DFT results

formula & symmetry & system & theory & remark & result \\
\hline
monoclinic hafnium(IV) oxide & - & Au interstitial defect, charge 0, spin 1/2, about C1 symmetry, nucleus: O with 3 Hf at 2.03 to 2.16 Å, 2.71 Å from the atom with the most spin & hybrid DFT (HSE06) & this charge is never the stable one & p-orbital spin population in the atom's PAW sphere 0.040 electrons \\
gaseous TiCp(NH2)2 & - & name: diamido(cyclopentadienyl)titanium & binary-encounter-Bethe (BEB) theory on Hartree-Fock orbitals with an ωB97M-V threshold & not checked against measurements; Hartree-Fock's electronic state may differ from DFT's & total electron-impact ionization cross section Q_ion(8 eV) 0.884 Å²; total electron-impact ionization cross section Q_ion(10 eV) 2.01 Å²; total electron-impact ionization cross section Q_ion(12 eV) 3.52 Å²; total electron-impact ionization cross section Q_ion(15 eV) 5.64 Å²; total electron-impact ionization cross section Q_ion(20 eV) 9.79 Å²; total electron-impact ionization cross section Q_ion(30 eV) 15.7 Å² \\
gas-phase reaction LaCp2(hmds) → LaCp2 + hmds & - & hmds: bis(trimethylsilyl)amido & PBE0-D3(BJ) & - & La-L bond length in the reactant (L = leaving ligand, bound through N) 2.336 Å; total Wiberg-Mayer bond order to the leaving ligand 0.76; relaxed force constant of the dissociating bond 138 N/m; atoms-in-molecules (AIM) charge on the leaving ligand in the reactant -0.70 e; D_e (frozen fragment geometries) 486 kJ mol⁻¹ \\
the gas-phase reaction SnH3(CF3) → SnH2 + CHF3 & - & - & transition-state theory on PBE0-D3(BJ) & not checked against measurements & log10 k_uni (s⁻¹) in the high-pressure limit at 200 °C -10.6; log10 k_uni (s⁻¹) in the high-pressure limit at 300 °C -6.3; log10 k_uni (s⁻¹) in the high-pressure limit at 400 °C -3.3 \\
HF2⁻-mediated Si–N bond breaking in the Si(NH2)3-NH2 cluster model of silicon nitride in water & - & extra explicit waters: 3, etchant: 1 M, mechanism: associative, path: alternative to the lowest found & ωB97M-V/SMD//B3LYP-D4 & this method missed its lab check; ωB97M-V's Si-N barriers are far below those from measured etch rates & Gibbs free energy of activation ΔG‡ at 25 °C for the greatest climb from the reactants or any previously reached minimum 41.4 kJ mol⁻¹ \\
amorphous In-Ga-Zn oxide (In:Ga:Zn = 4:2:3) & - & O atom (neighbours Zn at 1.89 Å (which has 4 O), Zn at 2.02 Å (4 O), In at 2.04 Å (5 O), Zn at 2.14 Å (4 O)), defect-free, quenched sample 4, 1 eV broadening, energy scale calibrated to ZnO's measured peak & LAK with a full core hole on r²SCAN geometries & not checked against measurements; a learned potential made the glass & peak absorption cross section at the oxygen K edge (1st peak out of 3) 0.81 Mb; O K-edge XAS peak cross-section (peak 2 of 3) 0.88 Mb; O K-edge absorption cross section at the 3rd of 3 peaks 0.56 Mb \\
GaN (gallium mononitride) & - & Gd substitutional on Ga, charge-neutral & HSE06 (partly with r²SCAN force constants) + T-matrix & not checked against measurements; from a small supercell, whose images affect the defect strongly & phonon frequency at the scattering resonance 2.6 THz \\
the gas-phase ion-pair formation e⁻ + SnCl(NH2)2 → Sn(NH2)2⁺ + Cl⁻ + e⁻ & - & - & B2GP-PLYP-D3(BJ)//ωB97X-D3(BJ) & not checked against measurements & minimum energy thermochemically required for the reaction at 0 K 6.92 eV \\
pristine W(110) & - & reaction Hf(NO3)4 → HfN4O12* (with its ring open) at a full inhibitor layer of aniline (bound by aniline → C6H6N* + ½ H2; 2.0 per nm²), less one molecule per cell,, cell footprint 1.48 nm², gas pressure set to 10 Pa & transition-state theory on optB88-vdW//r²SCAN+rVV10 & not checked against measurements; an upper limit; with estimated vibrations & decadic logarithm of the reaction probability per incident molecule at 250 °C 0.0 \\
the gas-phase dissociation Zr(MeCp)Me(OMe) → ZrMe(OMe) + MeCp & - & - & B2GP-PLYP-D3(BJ)//ωB97X-D3(BJ) & not checked against measurements; a ground state's spin is unsure & 0 K bond dissociation energy 4.83 eV \\
a-InGaZnO (In:Ga:Zn = 1:3:2) & - & H atom (neighbours Ga at 1.72 Å (which has 3 O), Ga at 1.74 Å (3 O); nearest O at 2.66 and 2.68 Å) at an O vacancy holding one H (charge +1; as H on metal; the missing O was bonded to 1 In and 2 Ga; nearest metals Ga at 1.9 Å, Ga at 1.9 Å, In at 2.7 Å, Zn at 3.4 Å and In at 3.5 Å) & HSE06 on r²SCAN geometries & such values missed their lab check, which had only other elements; a learned potential made the glass & ²H quadrupole coupling constant C_Q 0.073 MHz; EFG asymmetry parameter η 0.27 \\
gas-phase dissociative electron attachment e⁻ + W(iPr)F5 → W(iPr)F4⁻ + F & - & - & ωB97M-V//ωB97X-D3(BJ) & not checked against measurements & minimum energy thermochemically required for the reaction at 0 K 2.24 eV \\
pristine Mo(110) & - & reaction CF3C2H4SH → C3H4F3S* + H* (by C-H scission), simulation cell cross-section 1.12 nm² & r²SCAN+rVV10 & - & d_TS(C–H) of the bond cleaved in the reaction 1.51 Å; lower bound on the imaginary frequency along the reaction coordinate at the transition state 1048 cm⁻¹ \\
Cl⁻ production by DEA to gas-phase TaHCl2 with TaHCl as the neutral fragment & - & - & CCSD(T)//ωB97X-D3(BJ) & not checked against measurements; a ground state's spin is unsure & minimum energy thermochemically required for the reaction at 0 K 1.75 eV \\
isolated neutral Li–Pt diatomic system & - & lowest state identified, negative values mean the platinum end is negative & scalar-relativistic r²SCAN & - & dipole moment at R = 0.9 Å -2.12 D; dipole moment at R = 1 Å -2.57 D; dipole moment at R = 1.1 Å -2.72 D; dipole moment at R = 1.2 Å -2.73 D; dipole moment at R = 1.3 Å -2.76 D; dipole moment at R = 1.4 Å -2.84 D \\
gas-phase reaction HN(CH3)2 + Si(OCH3)(OSiH3)3 → CH3OH + Si(OSiH3)3(N(CH3)2) & - & second reactant: a molecular model of a methoxy group; surface modeled: silica & ωB97M-V//ωB97X-D3(BJ) & not checked against measurements & enthalpy of the singlet transition state for step 2 of 2 relative to the separated reactants at 298 K 62.5 kJ mol⁻¹ \\
clean Si(100)-p(2×2) with buckled dimers & - & Si atom (in SiH3; bonded to 3 H, and to Si of the surface; one of 2 alike) of reacted Si2H6 (split into 2 × SiH3 (on Si)), areal coverage of 0.85 per square nanometer & r²SCAN ΔSCF on r²SCAN+rVV10 geometries & its lab check passed, but had no case like this; other products may be lower & E_B(Si 2p3/2) (adsorbate-free surface E_vac = 0, calibrated to one experimental line) 104.93 eV; Si 2p3/2 relative binding energy (substrate line set to zero) 0.69 eV; Si 2p3/2 CLS in the initial-state approximation, relative to the substrate peak -0.44 eV; final-state component of the Si 2p3/2 CLS (referenced to the substrate line) 1.13 eV \\
amorphous InGaZnO4 & - & Zn atom (bonded to 4 O; 3.82 Å from the defect) at interstitial H (charge -1; as a hydroxyl; nearest metals Zn at 2.4 Å, Ga at 2.4 Å, Zn at 2.7 Å, In at 3.1 Å and In at 3.3 Å) & HSE06 on r²SCAN geometries & such values missed their lab check; a learned potential made the glass; metals trap two of the electrons, and in HSE06 such forms are almost never as stable as charge +1; includes a lasting rearrangement of the glass & ⁶⁷Zn NQCC (C_Q) 19.9 MHz \\
gas-phase reaction Ga(vinyl)Cl2 → GaHCl2 + C2H2 & - & - & CCSD(T)//PBE0-D3(BJ) & not checked against measurements & molar enthalpy of reaction, Δ_rH_m, at 298 K 174.3 kJ mol⁻¹ \\
the reaction HBr* → Br* + H* on Si-terminated C49-TiSi2(021) (axes a < c < b) & - & - & rev-vdW-DF2 & this method missed its lab check & activation energy (E_a) relative to the adsorbed reactant state 0.02 eV; TS energy vs. gas-phase reactant -0.24 eV \\
O interstitial at the asymmetric Σ75 (3 -4 0)/(2 -11 10) grain boundary in fcc Ir (misorientation 52.2°) & - & MLIP stability rank 1/132 (rank 1 most stable), solute coverage 0.9 atoms/nm² & PBEsol + Landauer transport & the same calculation in r2SCAN missed its lab check on pure metals' clean boundaries & increase in resistance-area product over the clean boundary 0.023 fΩ m²; specific resistance 0.595 fΩ m²; 1 − T̄ for electrons incident from the (3 -4 0) grain (T̄ = mean transmission probability) 55.2 %; 1 − T̄ for electrons incident from the (2 -11 10) grain (T̄ = mean transmission probability) 54.6 %; Landauer conductance per unit area 0.9220 ×10¹⁵ S/m² \\
YAl3N4 & Cm & B on Y's site, an ordered alloy & DFT (r2SCAN) & - & d_min(B–N), q = +2 1.59 Å; boron displacement from the lattice site in the +2 charge state 0.35 Å \\
clean cobalt (0001) surface & - & ordered monolayer of the thiol C8H18S (R-SH → RS* + ½ H2, R = octyl), 4.76 molecules/nm², 1 per cell & rev-vdW-DF2 & - & number of gauche torsions along the tails, N_g 0 per cell; average number of bonds formed with the substrate 3 per molecule; average S–Co bond length (molecule–surface) 2.26 Å \\
Al(hfac)(CH3) adsorbed on Cu(111) & - & hfac: hexafluoroacetylacetonate & r²SCAN+rVV10//rev-vdW-DF2 & the same calculation in rev-vdW-DF2 missed its lab check & formation energy with Al(s), CH4(g), H2O(g), HF(g) and H2(g) as reference species 8.05 eV \\
a Si vacancy near the interface of pseudomorphic Si0.5Ge0.5 on Si(001) & - & 2.0 Å into the Si from interface 1, at a site bonded to 4 Si & hybrid DFT (HSE06) & one site in one model; a metastable level; a nearby site is lower; a lower state of another sort isn't counted; this method missed its lab check & energy of the 0/-1 transition level relative to the valence-band edge of Si0.5Ge0.5 0.22 eV; (0/-1) charge transition level below the CBM of Si0.5Ge0.5 0.51 eV; energy of the 0/-1 charge transition level above the valence-band maximum of silicon 0.73 eV; (0/-1) charge transition level below the CBM of Si 0.39 eV; energy of the -1/-2 transition level relative to the valence-band edge of Si0.5Ge0.5 0.19 eV; (-1/-2) charge transition level below the CBM of Si0.5Ge0.5 0.54 eV \\
bare tetragonal W2N(001), of the β-Mo2N type & - & surface N atom (bonded to 6 W; 2.3 Å below the surface's top heavy atom; one of 8 alike) & r²SCAN ΔSCF on r²SCAN+rVV10 geometries & its lab check passed, but had no case like this; the surface is metastable, as it has a lower form & binding energy of the N 1s photoemission line (zero at the Fermi level, calibrated using one measured line) 398.68 eV; N 1s relative binding energy (substrate line set to zero) 0.25 eV; N 1s CLS in the initial-state approximation, relative to the substrate peak 0.24 eV; final-state component of the N 1s CLS (referenced to the substrate line) 0.01 eV \\
the reaction Ti(CH3CH(CH2)CH3)(N(CH3)2)2Cl* + H* → Ti(N(CH3)2)2Cl* + CH3CH(CH3)CH3* on Al-terminated γ-TiAl(110) & - & - & harmonic transition-state theory on RPBE//rev-vdW-DF2 & - & common logarithm of the rate constant of the forward reaction in s⁻¹ per site, at 200 °C and unit coverages 5.7; common logarithm of the rate constant of the forward reaction in s⁻¹ per site, at 300 °C and unit coverages 7.0; common logarithm of the rate constant of the forward reaction in s⁻¹ per site, at 400 °C and unit coverages 8.0; common logarithm of the rate constant of the back reaction in s⁻¹ per site, at 300 °C and unit coverages -6.6 \\
anatase-type TiO2 doped with 1 Ti-site In and 1 O-site F per 8 formula units & - & lowest arrangement found, stress-free, space group Cmm2, the ideal anatase cell's axes a ≤ b & DFT (LDA) & the same calculation in PBEsol on the r2SCAN+rVV10 structure missed its lab check & ε_∞,aa 5.84; relative permittivity at optical frequencies for E ∥ b 6.36; ε^∞_cc 5.81 \\
SiOCH, modeled as methylated amorphous SiO2 with 2.8 Si-CH3 and 1.4 OH per nm² & - & AlCl3 adsorbed, simulation cell cross-section 1.45 nm² & transition-state theory on optB88-vdW//r²SCAN+rVV10 & not checked against measurements; one patch of a glass that a learned potential made; the slab may have a lower form & Arrhenius activation energy of molecular desorption at 250 °C 1.30 eV; log10(k_des/s⁻¹) for molecular desorption at 150 °C 1.4; log10(k_des/s⁻¹) for molecular desorption at 250 °C 4.4; log10(k_des/s⁻¹) for molecular desorption at 350 °C 6.4; log10(k_des/s⁻¹) for molecular desorption at 450 °C 7.8 \\
gas-phase reaction HfCl4 + C6H5OH → Hf(OC6H5)Cl3 + HCl & - & second reactant: a molecular model of a phenolic hydroxyl; surface modeled: an oxidised carbon mask, or a resist & PW6B95-D3(BJ)//ωB97X-D3(BJ) & not checked against measurements & H(TS) − H(separated reactants) at 298 K on the singlet (S = 0) surface 10.7 kJ mol⁻¹ \\
formation of the F⁺ fragment ion from gaseous CH2FCF2⁺ by neutral loss of CH2FCF & - & parent molecule: 1,1,2-trifluoroethyl radical & ωB97M-V//ωB97X-D3(BJ) & not checked against measurements & dissociation energy D_0 13.76 eV \\
wurtzite CdSe & P63mc & Ti on Cd's site, with the pure elements as reservoirs & r²SCAN+rVV10 with HSE06 band edges & not checked against measurements & formation energy for E_F in the middle of the band gap -0.87 eV; preferred defect charge q with the electron chemical potential at mid-gap 1 e \\